Computed values

AgAl5S8 (space group F-43m), at 9 GPa / optB88-vdW / hole mass (harmonic mean over directions) 0.932 m_e